Computed values

We ran r2SCAN+D4+SOC on aluminum substituting for zinc (AlZn) (site 1 of 2) in monoclinic Zn₂MgTe₃ (space group P2₁) (1/8 substitution) (remark: doubtful: it includes the strain energy of another functional's geometry) and found that its substitution energy is 1.53 eV.
When the (100) surface of tetragonal HgPdCs₂Cl₆ (space group I4/mmm) (11.1 Å thick layer) is calculated with PBEsol, the electron affinity is 4.96 eV.
When the (112̄0) surface of trigonal Cu₂CaS₂ (space group P3̄m1) (3.8 Å thick layer) is calculated with HSE06, the ionization energy is 4.68 eV.
When the (100) surface of Hf2Te (space group C2/m) (22.6 Å film) is calculated with PBEsol, the surface energy is 0.93 J/m².
We ran HSE06 on the neutral molybdenum vacancy (VMo) (site 3 of 4) in tetragonal Mo₇Ti (space group P4/mmm) (supercell size: 32 atoms, chemical potential limit: Mo-rich) (remark: doubtful: it includes the strain energy of another functional's geometry) and found that its formation energy is 4.55 eV.
We ran LDA on tin substituting for aluminum (SnAl) (next to 7 Ag and 5 Al) in orthorhombic Al₇Ag₅ (space group Cmmm) (dopant: Sn, 14.3%) and found that its density of states within about 0.4 eV of the Fermi level is 0.299 states/eV per atom.
We ran LDA on monoclinic PdLa (space group P2₁/m) and found that its density of states within about 0.4 eV of the Fermi level is 0.753 states/eV per atom.
When Se substituting for S (site 3 of 4) in In5S7 (space group C2/m) (1 in 21) is calculated with PET-OMat-S (machine-learned potential), the substitution energy is 0.11 eV.